Calculated properties

[r²SCAN+rVV10] shorted thin-film capacitor of wurtzite-structured Al₀.₆₇Sc₀.₃₃N(0001) with N-terminated TiN(111) as top and bottom electrodes, 8 cation layers thick, ordered alloy with zigzag minority-cation chains, rock-salt TiN strained to match the film, abrupt single-domain model, interface with the polarization pointing away from it (remark: not checked against measurements; the electrode is strained by up to 5.6%): N–N contact density across the film/electrode interface = 7.2 per nm², shortest N(film)–N(electrode) distance = 1.44 angstrom, avg. film-to-electrode N–N contact length = 1.44 angstrom, number of contacts per unit area between film Sc and electrode N atoms = 3.6 per nm², minimum Sc(film)–N(electrode) interatomic distance d_min = 2.15 angstrom, average Sc(film)–N(electrode) contact distance = 2.15 angstrom
[r²SCAN+rVV10] wurtzite Ga₀.₆₇Sc₀.₃₃N(0001) sandwiched between short-circuited N-terminated MoN(0001) electrodes, 8 cation planes thick, ordered alloy with zigzag chains of the rarer cation, NiAs-type MoN strained to fit the film, abrupt single-domain model, at the interface that the polarization points away from (remark: not checked against measurements; an electrode reconstructed): N–N contact density across the film/electrode interface = 7.0 per nm², shortest N(film)–N(electrode) distance = 1.39 angstrom, avg. film-to-electrode N–N contact length = 1.39 angstrom, number of contacts per unit area between film Sc and electrode N atoms = 3.5 per nm², minimum Sc(film)–N(electrode) interatomic distance d_min = 2.15 angstrom, average Sc(film)–N(electrode) contact distance = 2.15 angstrom